{"compound": "YCoGa2", "space_group": "Cmcm", "method": "DFT-PBEsol", "resistivity of a square wire of width 8 nm at room temperature [uOhm cm]": 46.3}
{"compound": "Ni2Zn3", "space_group": "P4/m", "method": "DFT-PBEsol", "resistivity of a square wire of width 8 nm at room temperature [uOhm cm]": 12.5}